First-principles data

Formula & Space group & Functional & Result \\
\hline
RbAgH₂Cl₄ & I222 & r2SCAN+rVV10 shifted to the HSE06 gap & refractive index at long wavelengths 1.70; electronic permittivity 2.90; refractive index at 589 nm 1.73; birefringence at long wavelengths 0.135; birefringence at 589 nm 0.143; Abbe number 43 \\
copper(I) fluoride (CuF) & I4₁/amd & r2SCAN shifted to the HSE06 gap & refractive index at long wavelengths 2.06; electronic permittivity 4.25; refractive index at 589 nm 2.22; birefringence at long wavelengths 0.011; birefringence at 589 nm 0.011; onset of direct absorption at 1 per μm 2.92 eV \\
Rb₂In₂SnO₆ & C2/m & r2SCAN shifted to the HSE06 gap & refractive index at long wavelengths 1.81; electronic permittivity 3.27; refractive index at 589 nm 1.84; birefringence at long wavelengths 0.075; birefringence at 589 nm 0.080; Abbe number 34 \\
Rb₂La₂PaSe₆ & C2/m & r2SCAN+rVV10 shifted to the HSE06 gap & refractive index at long wavelengths 2.14; electronic permittivity 4.57; refractive index at 589 nm 2.29; birefringence at long wavelengths 0.169; birefringence at 589 nm 0.277; onset of direct absorption at 1 per μm 2.22 eV \\